First-principles data

compound	case	method	remark	result
Si-terminated bare CoSi2(111) surface (outermost trilayer Si-Co-Si)	Mg atom (bonded to 3 C, and to Co and Si of the surface) of intact adsorbed MgCp2, coverage 0.91 per nm²	RPBE ΔSCF on r2SCAN+rVV10 geometries	not checked against measurements; partly dissociated, with a bond stretched by over 18%	core-level Mg 2p3/2 binding-energy shift (relative to Mg bonded to 10 C in gaseous MgCp2, after adding the adsorbate-free surface's work function) -0.96 eV
clean MgO(100) surface	surface Mg atom (bonded to 5 O, and to Br of the adsorbate; 0.1 Å above the adsorbate-free surface's top heavy atom) beside reacted HBr (split into Br (on Mg) and H (on O)), coverage 0.71 per nm²	HSE06 ΔSCF on r2SCAN+rVV10 geometries	its lab check passed, but had no case like this; other products may be lower	Mg 2p3/2 chemical shift referenced to the substrate's own Mg 2p3/2 line 0.74 eV
H–Si(100)(2×1) with one Si–H bond per dimer atom	Mg atom (in C5H5Mg; bonded to 5 C, and to Si of the surface) of the adsorbed product of the step Si-H* + MgCp2 → Si-Mg(C5H5)* + CpH, coverage 0.85 per nm²	PBEsol ΔSCF on r2SCAN+rVV10 geometries	not checked against measurements; the product may have lower forms	core-level Mg 2p3/2 binding-energy shift (relative to Mg bonded to 10 C in gaseous MgCp2) -1.29 eV